Compound  Symmetry  Method  Computed minimum vertical band gap [eV]
Ba3In2O5Se  P4/mmm  PBEsol  0.388
half-Heusler HfCoBi  F-43m  HSE06  1.974